Computed values

With HSE06 hybrid DFT, we obtain for NaMnBr3 (R-3) a calculated min. direct gap of 4.76 eV.